| compound | case | method | remark | NQCC C_Q for ¹⁷O [MHz] |
|---|---|---|---|---|
| amorphous InGaZnO4 cooled from the melt at 3 K/ps | O atom (bonded to 1 Ga and 3 Zn; 3.30 Å from the defect) at an O vacancy (charge 0; the missing O was bonded to 2 Ga and 1 Zn; nearest metals Ga at 1.4 Å, Zn at 1.4 Å, Ga at 2.1 Å, Zn at 3.5 Å and Zn at 3.6 Å) | LAK on r²SCAN geometries | such values missed their lab check; a learned potential made the glass | -2.53 |